DFT results

## Y2Sc5InN8 (space group P4/mmm), neutral In-on-Sc antisite (site 2 of 2), 32-atom cell, from the pure elements
r2SCAN meta-GGA results
E_f: 4.61 eV

## (110) Bi2SeO6 surface (space group #68), thickness t = 8.0 Å
DFT-LDA results
calculated Eg (direct): 2.514 eV